Computed values

[HSE06-D3(BJ)//r2SCAN+rVV10] low-cristobalite SiO2(101) carrying 4.9 single silanol (≡Si–OH) sites per nm², etch step (*O)2TiF2 + HF(g) + H2O(g) → (*O)TiF3 + *OH + H2O(g) (HF breaking the Ti-O back bond, with H2O as the proton's relay; once the site has reacted with 1 HF; Ti in place of the reacting Si atom; the site also has a dative bond to *OH), simulation box with 1.63 nm² in-plane area (remark: not checked against measurements): pre-reaction coadsorption energy of the two molecules (negative values indicate binding) = -1.25 eV, overall reaction energy (isolated reactants to isolated products) = -0.34 eV, reaction energy from separated reactants to adsorbed products = -0.80 eV, desorption energy of the gas-phase product = 0.46 eV
[rev-vdW-DF2//r2SCAN+rVV10] H-terminated Si(100)-(2×1), one H per dimer atom, etch step (*O)2(*SiH)SiF + HF(g) + H2O(g) → (*O)2SiF2 + *SiH2 + H2O(g) (HF breaking the Si-Si dimer bond, with H2O as the proton's relay; O inserted in two of its back bonds), periodic surface cell, 1.18 nm² in area (remark: not checked against measurements): ΔE_co-ads of the two molecules prior to reaction (negative means binding) = -0.75 eV, overall reaction energy, separated reactants to separated products = -1.82 eV, reaction energy from the separated reactants to the adsorbed products, before desorption = -2.00 eV, product desorption energy = 0.18 eV